Computed values

With r2SCAN, we obtain for a (103) slab of FeCuAl (space group P4/nmm) a surface formation energy of 1.86 J/m^2.

With the study of doping limits (r2SCAN, against HSE06's band edges), we obtain for MgZn₂BeO₄ (space group I4̄2m) an n-type Fermi-level pinning position below the conduction band edge of -0.48 eV, a Fermi-level limit for hole doping, measured upward from the top of the valence band of 0.53 eV and a lower of the n-type and p-type doping limits of -0.48 eV.

With r2SCAN+rVV10, we obtain for the (10-11) surface of YGa3 (space group P63/mmc) (remark: perhaps lowered by a distortion) a surface formation energy of 1.28 J/m^2.

Calculations on the (031) surface of ScIrCu (space group Imma) with r2SCAN yield a surface formation energy of 2.00 J/m^2.